DFT results

| formula | case | functional | remark | segregation energy from its most stable site in bulk Ru (negative if bound) [eV] |
|---|---|---|---|---|
| interstitial O at the asymmetric 22° grain boundary (10 -9 -1 7)/(5 -11 6 7) in hcp Ru | site ranked 40 of 136 from the most stable by a learned potential, 0.84 solute atoms per nm² | RPBE | not checked against measurements | -1.62 |